AK13 gives Zn5S2Se2Te (R3m) a hole effective mass m_h* harmonically averaged over directions of 0.413 mₑ.

mTASK predicts that monoclinic ordered In0.5Al0.5S (Cc) has a theoretical lowest direct band-gap energy E_dir of 2.289 eV.

PBEsol predicts that orthorhombic Co3Ga2Ge (Cmmm) ([100]–[001] shear strain: +2.4%) has an electronic density of states near the Fermi level (within about 0.2 eV) of 0.487 states/eV per atom, a spin polarization around the Fermi energy of 37.56 %, a largest local spin magnetic moment μ_spin of 0.534 μB, a strain-induced change in total energy of 1.859 meV atom⁻¹ and a stress in shear of 2.138 GPa.

r2SCAN predicts that trigonal Ba2CaS3 (P-3m1) has a cell parameter a of 4.364 angstrom, a cell parameter along the c axis of 10.77 angstrom, a mass density of 3.842 g/cm^3 and a mean distance to the closest neighbouring atom of 3.062 angstrom.